Simulation summary

Q: What does r²SCAN give for tetragonal Pd5AgTe (space group P4/mmm)?
A: The interband contribution to ε_2 at 3 eV is 10 and the interband contribution to ε_2 at 5 eV is 4.0.